First-principles data

formula & symmetry & functional & volume per atom [Å^3/atom] \\
\hline
BeCdSeTe & I212121 & PET-OMAD-S (machine-learned potential) & 24.5 \\